Computed values

SiFN(CH3)2(ads) → SiN(CH3)2(ads) + F(ads) on HfSi(210) (Si termination, b < c < a setting) by r²SCAN+rVV10//rev-vdW-DF2 (remark: the same calculation in rev-vdW-DF2 missed its lab check) => activation barrier from the adsorbed reactant 0.73 eV
La2Hf2O7 in non-crystalline form, reaction Hf-O + H2O → Hf-OH + H-O of one molecule with one Hf-O bond, at one typical bond by r²SCAN on r²SCAN+rVV10 geometries (remark: the same calculation in r2SCAN+rVV10 missed its lab check on reaction energies; a learned potential made the glass; the search is unsure in glasses with a metal; many such bonds gave no path; the energy may include a settling of the glass) => reaction energy (from the free gas and the empty glass, negative if favourable) -0.29 eV
amorphous In-Ga-O with In:Ga = 1:2, O atom (of those within 4 Å) whose 1s level changes most at interstitial H (charge -1) by HSE06 on r²SCAN geometries (remark: such values missed their lab check; a learned potential made the glass; some sites include a lasting rearrangement of the glass; most sites probably have a lower form) => size of the quadrupole coupling C_Q of ¹⁷O (mean over the 4 sites where it's bonded to 2 In and 2 Ga) 2.65 MHz, size of the quadrupole coupling C_Q of ¹⁷O (mean over the 13 sites where it's bonded to 1 In and 2 Ga) 5.08 MHz
carbon (space group Fd-3m), C-site Al impurity at the 90-degree Shockley partial dislocation, Burgers vector 1/6⟨112⟩, line along ⟨110⟩, glide plane (111), core structure: glide set, with the double-period reconstruction, one defect per 10.1 Å of line by dielectric-dependent r²SCAN hybrid on r²SCAN geometries (remark: the same calculation in r2SCAN missed its lab check in Si) => binding energy to the dislocation (positive if they attract, charge -1) 3.55 eV
H interstitial in amorphous In-Ga-O (In:Ga = 3:1), model 7 (180 atoms/cell), Fermi level at E_C, reservoir ½H2 by r2SCAN (remark: a learned potential made the glass; the activation energy is too high, to judge by measurements) => lowest formation energy plus long-range migration barrier (charge +1) -0.17 eV
(001)-oriented polar orthorhombic Hf0.5Zr0.5O2 (space group Pca2_1) between short-circuited titanium-terminated TiN(111) electrodes, 8 cation planes thick, ordered alloy, rock-salt TiN strained to fit the film, abrupt single-domain model, polarization counted from cubic fluorite, with W in place of the metal of the electrode's first plane at its top interface, polarized away from the top interface, planes counted from the interface that the polarization points away from by r²SCAN+rVV10 (remark: not checked against measurements; the film became distorted at an interface) => mean cation Bader charge in cation plane 7 2.54 e, mean cation Bader charge in cation plane 8 1.97 e
gaseous NiPr, name: isopropylnitrene by binary-encounter-Bethe (BEB) theory on G0W0 levels//ωB97X-D3(BJ) (remark: not checked against measurements) => total electron-impact ionization cross section at 100 eV 10.0 Å², total electron-impact ionization cross section at 200 eV 8.02 Å², total electron-impact ionization cross section at 500 eV 4.73 Å², total electron-impact ionization cross section at 1000 eV 2.87 Å²
β-Si3N4(0001) with 6.0 NH2 and 6.0 NH per nm², band of the antisymmetric C-H stretch of CH3 bonded to N (the lower in wavenumber of 2 such; 2 modes per cell) at the reacting site after the step N-H* + Mo(NtBu)2(NMe2)2 → N-Mo(NtBu)2(NMe2)* + HNMe2, 1.5 nm² cell by rev-vdW-DF2 (remark: the product may have lower forms) => mean length of the stretching bonds 1.109 Å
Ge(111), each top Ge atom capped by one H, after adsorption of 4.8 H nm⁻², removal of one surface atom as GeH4(g), 1.25 nm² supercell by HSE06//r²SCAN+rVV10 (remark: not checked against measurements; a rebuilt layer, which a real surface needn't reach; an upper bound) => removal energy (at the easiest site found, with any ligands taken from the surface) 1.25 eV
hydroxylated monoclinic HfO2(-111) with 2.3×10¹⁴ cm⁻² terminal and 2.3×10¹⁴ cm⁻² bridging OH groups, reaction O-Hf(C5H5)(NMe2)2* + O → O-HfO(C5H5)(NMe2)* + NMe2 (ligand's substitution by a radical; following O-H* + HfCp(NMe2)3 → O-Hf(C5H5)(NMe2)2* + HNMe2; the grafted Hf is bonded to two O of the surface), 1.31 nm² supercell by ωB97M-V//r²SCAN+rVV10 (remark: not checked against measurements; other bonds change too) => reaction energy (from the separated reactants to the separated products) -1.90 eV
a Si vacancy near the interface of HfSiO4 on Si(001), 8.6 Å into the Si from interface 1, the upper (001) face of Si against HfSiO4, at a site bonded to 4 Si by HSE06 (remark: one site in one model; the defect moves or rebonds away from this site; this method missed its lab check) => isotropic Si-29 hyperfine coupling of the atom with the most spin (charge state -1) -275.9 MHz
monoclinic gallium sesquioxide, Al_Ga-Be_Ga, charge +1, spin 1, on the Ga site with 4 O at a mean 1.84 Å and the Ga site with 6 O at a mean 2.00 Å, about C1 symmetry, nucleus: Ga with 4 O at 1.81 to 1.93 Å, 3.37 Å from the atom with the most spin by PBEsol on HSE06 geometries (remark: the isotropic part lacks core polarization) => isotropic ⁶⁹Ga hyperfine coupling a -29.3 MHz, axial ⁶⁹Ga hyperfine coupling b (A∥ = a + 2b) -0.46 MHz
amorphous Al2O3 film on amorphous InGaZn4O7, O atom (bonded to 3 Zn at 1.84 to 2.28 Å and 1 In at 2.20 Å; 2.6 Å from the defect's centre; 2.8 Å into the amorphous InGaZn4O7 from the interface) at an O vacancy (charge +2; 2.2 Å into the amorphous InGaZn4O7 from the interface) in a stack by HSE06 ΔSCF (remark: atoms' shifts narrowly missed their lab check; one small model of the interface) => core-level O 1s binding-energy shift (relative to the mean line inside the amorphous InGaZn4O7 without the defect) 0.69 eV
amorphous In-Ga-Zn oxide (In:Ga:Zn = 1:4:1), O atom (of a hydroxyl; neighbours Ga at 1.97 Å (which has 4 O), Ga at 1.97 Å (5 O); H at 0.983 Å; 0.98 Å from the defect) at interstitial H (charge +1; as a hydroxyl; nearest metals Ga at 2.4 Å, Ga at 2.4 Å, Ga at 2.7 Å, In at 3.1 Å and Ga at 3.1 Å) by r2SCAN (remark: not checked against measurements; a learned potential made the glass; without the cell's charged background, about 0.2 eV higher per unit of positive charge; with the core hole its sign may differ) => initial-state O 1s binding-energy shift (relative to its element's mean in the defect-free film) 0.93 eV, initial-state O 1s binding-energy shift (relative to the same atom without the defect) 1.47 eV
perovskite SrZrO3 with 1 Ga for Zr and 1 Ta for Zr in 8 formula units, lowest arrangement found, stress-free, space group P-1, pseudocubic axes a ≤ b ≤ c, single domain at 0 K and fixed strain by LDA (remark: the same calculation in r2SCAN+rVV10 missed its lab check) => lowest principal static permittivity 29.9, middle principal static permittivity 33.3, highest principal static permittivity 45.4
a free-standing (-111) film of 6 cation layers cut from monoclinic (P21/c) HfO2, bare, doped with 2 La for Hf and 1 O vacancy per 44 Å² cell, dopants in the second cation layer by PBEsol on r²SCAN+rVV10 geometries (remark: the same calculation in r2SCAN+rVV10 missed its lab check; includes a move of the O vacancy to the surface) => segregation energy from the film's middle (negative if favorable) -0.336 eV per La